compound & symmetry & case & method & remark & result \\
\hline
Co-Fe-Pt-Ni compound Co₂Fe₂PtNi₃ & I4mm, #107 & - & PET-OMat-S (machine-learned potential) & - & mean atomic volume 12 Å^3/atom \\
CCl₃F₃Si & C2/m, #12 & at a pressure of 3 GPa & HSE06+D3 & - & longest center-to-vertex distance in the F coordination polyhedron 1.353 Å; change in cell volume -19.59 % \\
tungsten molybdenum oxide W₂MoO₆ & P3̄1m, #162 & - & HSE03 & doubtful: the average over energy may be far from the value at the Fermi level itself, and can even change the other way & density of electronic states g(E) within roughly 0.2 eV on either side of the Fermi level 0.269 states/eV per atom \\
NiRu7 & P-6m2 & -1.5% biaxial strain in the (10-10) plane, other dimensions held & SCAN & - & density of electronic states g(E) within roughly 0.2 eV on either side of the Fermi level 1.019 states/eV per atom \\
lithium barium tin oxide Li₂BaSnO₄ & I4̄2m, #121 & - & DFT (PBEsol) & - & compression modulus 75 GPa \\
lead tin zinc telluride Pb₃Sn₂ZnTe₆ & C2/m, #12 & - & MACE-MPA-0 (machine-learned potential) & - & Voigt–Reuss–Hill shear modulus 16.54 GPa; modulus of elasticity (Hill average) 41.34 GPa; Poisson's ratio (Voigt–Reuss–Hill average) 0.250; isotropic aggregate V_P 2.637 km/s; transverse elastic wave velocity in the polycrystal 1.523 km/s; θ_D from elastic constants 157.3 K \\
rubidium gold bromide Rb₂AuBr₇ & I4/mmm, #139 & - & evGW0@PBEsol & - & calculated E_g (direct) 3.112 eV \\
Ir-Ga compound Ir₈Ga & I4/mmm, #139 & - & DFT (PBEsol) & - & formation energy from the elements 0.0 eV atom⁻¹ \\
Hf-Au-Cu-Zn compound Hf₃AuCu₂Zn₃ & P6̄2m, #189 & - & r2SCAN meta-GGA & - & mean atomic volume 16 Å^3/atom \\
CdPb5S2Se4 & P1 & on the lattice of CdHg5S2Se4 & DFT (PBEsol) & - & calculated band gap 0.4 eV \\
W3Pt2Ni & P4/mmm & - & r2SCAN meta-GGA & - & density ρ 19.05 g cm⁻³; ⟨d_NN⟩ 2.662 Å; lattice constant a 2.701 Å; cell length c 11.95 Å; average nearest-neighbor distance at the 12-coordinate Pt site 2.788 Å \\
Au2Pb5 & R-3m & at 1.5 GPa & r²SCAN+SOC & - & density of electronic states g(E) within roughly 0.2 eV on either side of the Fermi level 0.478 states/eV per atom \\
magnesium aluminum bismuth oxide Mg₂AlBiO₆ & R3, #146 & +1.6% biaxial (0001) strain at constant perpendicular cell length & r2SCAN meta-GGA & - & electron effective mass m* 0.42 m0 \\
barium ruthenium oxide Ba₂Ru₃O₈ & C2/m, #12 & -3.6% (001) biaxial strain & r2SCAN meta-GGA & - & density of electronic states g(E) within roughly 0.4 eV on either side of the Fermi level 0.594 states/eV per atom; E(ε) − E(0) 11.70 meV/atom; ⟨σ_∥⟩ (tension positive) -2.887 GPa \\
Sr2PtAuAl12 & I4/mmm & - & mBEEF & - & density of electronic states g(E) within roughly 0.4 eV on either side of the Fermi level 0.231 states/eV per atom \\
zirconium selenide ZrSe₃ & P2₁/m, #11 & ε = +1.6% along [001], all other strain components zero & GFN1-xTB (tight binding) & doubtful: it relaxed to a cell whose proportions differ from the given one's by over 8% & E(ε) − E(0) 0.998 meV/atom; uniaxial stress σ (positive in tension) 0.882 GPa \\
uranium silicide USi₃ & Pm3̄m, #221 & - & HSE06 hybrid DFT & - & C44 102.7 GPa; Poisson's ratio (Voigt–Reuss–Hill average) 0.243; isotropic aggregate V_P 5.660 km/s; transverse elastic wave velocity in the polycrystal 3.297 km/s; θ_D from elastic constants 433.7 K \\
Si₂CSn & Pmm2, #25 & at a pressure of 1.5 GPa & r2SCAN meta-GGA & - & mean atomic volume 17 Å^3/atom \\
Ni-Pd-Au-Al compound NiPd₃Au₃Al & C222, #21 & - & r2SCAN meta-GGA & doubtful & density of electronic states g(E) within roughly 0.4 eV on either side of the Fermi level 0.464 states/eV per atom \\
Ba-Ca-Sn compound BaCa₂Sn & Cmcm, #63 & +1.6% (001) biaxial strain & r2SCAN meta-GGA & - & lattice constant a 5.252 Å; lattice constant b 13.80 Å; cell length c 8.920 Å; density ρ 3.454 g cm⁻³; ⟨d_NN⟩ 3.365 Å; shortest Ca nearest-neighbour distance 3.235 Å \\
Sr4IrAg3 & R-3m & - & HSE06 hybrid DFT & - & lowest zone-center optical phonon frequency (negative if imaginary) 43.42 cm-1 \\
SnPb2TeO4Br2 & Amm2 & - & HSE06 hybrid DFT & - & longest center-to-vertex distance in the Te coordination polyhedron 1.993 Å \\
molybdenum titanium chromium nitride Mo₂TiCrN₄ & Imma, #74 & using the Hf₂TiCrN₄ cell parameters & DFT (PBEsol) & - & density of electronic states g(E) within roughly 0.4 eV on either side of the Fermi level 0.637 states/eV per atom; spin polarisation near the Fermi level 19.69 %; largest on-site spin moment 2.585 μ_B \\
Al₂GaPdIr₂Hf₃ & Amm2, #38 & - & PET-MAD-S 1.6 (machine-learned potential) & - & formation energy from the elements -0.9 eV atom⁻¹ \\
Pd-Co-Ni compound Pd₂CoNi₄ & Imm2, #44 & - & HSE12s & - & magnetization M 0.9 μ_B/atom \\
Ru-Ga compound Ru₃Ga & Fm3̄m, #225 & using the Co₃Ga cell parameters & DFT (PBEsol) & - & density of electronic states g(E) within roughly 0.2 eV on either side of the Fermi level 0.986 states/eV per atom; mean magnitude of the group velocity on the Fermi surface 2.392 10⁵ m/s \\
Ti-Ni-Pb compound TiNi₆Pb & P4/mmm, #123 & - & rMS-RPBEl & - & density of electronic states g(E) within roughly 0.2 eV on either side of the Fermi level 0.510 states/eV per atom \\
Fe-Co-Al compound Fe₄CoAl₂ & R3̄m, #166 & - & MACE-MPA-0 (machine-learned potential) & - & C44 76.51 GPa; Poisson's ratio (Voigt–Reuss–Hill average) 0.263; isotropic aggregate V_P 6.291 km/s; transverse elastic wave velocity in the polycrystal 3.568 km/s; θ_D from elastic constants 517.0 K \\
ytterbium platinum boride YbPt₃B₂ & P6/mmm, #191 & - & PET-OMat-S (machine-learned potential) & - & lowest zone-center optical phonon frequency (negative if imaginary) -75.80 cm-1 \\
PbSnAlLiO₆ & R3, #146 & - & mBEEF & - & formation energy from the elements -2.0 eV atom⁻¹ \\
Mn-Ni-Al compound MnNi₂Al₃ & P4/mmm, #123 & - & r2SCAN meta-GGA & - & lattice constant a 2.815 Å; cell length c 9.407 Å; density ρ 5.642 g cm⁻³; ⟨d_NN⟩ 2.505 Å \\
Ti-Au compound TiAu₄ & Pnma, #62 & - & HSE06 hybrid DFT & - & formation energy from the elements -0.3 eV atom⁻¹ \\